DFT results

In<sub>2</sub>Ti<sub>2</sub>O<sub>7</sub> [C2/m], holes by r2SCAN with spin–orbit coupling -> S (600 K, doping 1e+18 cm⁻³) 827 μV/K, S (600 K, doping 1e+19 cm⁻³) 629 μV/K, S (600 K, doping 1e+20 cm⁻³) 430 μV/K, S (600 K, doping 1e+21 cm⁻³) 233 μV/K
Ag<sub>2</sub>MgInF<sub>7</sub> weberite, electrons by HSE06 with spin–orbit coupling -> S (600 K, doping 1e+18 cm⁻³) -501 μV/K, S (600 K, doping 1e+19 cm⁻³) -306 μV/K, S (600 K, doping 1e+20 cm⁻³) -130 μV/K
β-Zn2V2O7 [C2/m], electrons by r2SCAN with spin–orbit coupling -> S (600 K, doping 1e+18 cm⁻³) -787 μV/K, S (600 K, doping 1e+19 cm⁻³) -588 μV/K, S (600 K, doping 1e+20 cm⁻³) -392 μV/K, S (600 K, doping 1e+21 cm⁻³) -207 μV/K
BaYCuTe2S [Cmcm], electrons by HSE06 with spin–orbit coupling -> S (600 K, doping 1e+18 cm⁻³) -477 μV/K, S (600 K, doping 1e+19 cm⁻³) -282 μV/K, S (600 K, doping 1e+20 cm⁻³) -114 μV/K